{"compound": "SnGe2SeTe2", "space_group": "Cm, no. 8", "system": "(010) face, film thickness 10.4 Å", "method": "PBEsol", "E_surf [J/m²]": 0.37}
{"compound": "Pb6S5Se", "space_group": "P-3m1, no. 164", "system": "(10-10) face, film thickness 10.9 Å", "method": "PET-OMat-S (machine-learned potential)", "E_surf [J/m²]": 0.37}
{"compound": "Nb2AsP", "space_group": "Imm2", "system": "(010) surface, 5.1 Å film", "method": "PET-MAD-S 1.6 (machine-learned potential)", "E_surf [J/m²]": 2.58}
{"compound": "ZnSnO3 (zinc metastannate)", "space_group": "C2/m, no. 12", "system": "(001) face, film thickness 11.8 Å", "method": "PBE", "E_surf [J/m²]": 0.60}
{"compound": "Al3InAsSb3", "space_group": "R3m, no. 160", "system": "(11-20) face, film thickness 17.3 Å", "method": "rev-vdW-DF2", "remark": "doubtful: it includes the strain energy of another functional's geometry", "E_surf [J/m²]": 0.91}
{"compound": "trigonal Te", "space_group": "P3121", "system": "(10-11) surface, 8.4 Å film", "method": "revPBE+D3(BJ)", "E_surf [J/m²]": 0.92}
{"compound": "rutile WO2", "space_group": "P42/mnm", "system": "(001) surface, 5.4 Å film", "method": "PBE", "E_surf [J/m²]": 1.23}
{"compound": "WMo", "space_group": "Imma, no. 74", "system": "(001) face, film thickness 8.9 Å", "method": "LDA (VWN)", "remark": "doubtful: it includes the strain energy of another functional's geometry", "E_surf [J/m²]": 3.46}
{"compound": "Sb4Se3Te3", "space_group": "C2/m, no. 12", "system": "(010) face, film thickness 6.2 Å", "method": "LDA", "remark": "doubtful: it includes the strain energy of another functional's geometry", "E_surf [J/m²]": 0.58}
{"compound": "zinc-blende GaP", "space_group": "F-43m", "system": "(110) surface, 9.6 Å film", "lab value": "surface energy = 1.9 J/m² (zinc-blende, (110) face)", "method": "r2SCAN", "remark": "doubtful: it includes the strain energy of another functional's geometry", "E_surf [J/m²]": 0.93}
{"compound": "InGa4As5", "space_group": "R3m, no. 160", "system": "(11-20) face, film thickness 8.3 Å", "method": "PBE", "E_surf [J/m²]": 0.49}
{"compound": "PtNiCu2", "space_group": "Pmm2, no. 25", "system": "(110) face, film thickness 8.5 Å", "method": "PBE", "remark": "doubtful: it includes the strain energy of another functional's geometry", "E_surf [J/m²]": 1.73}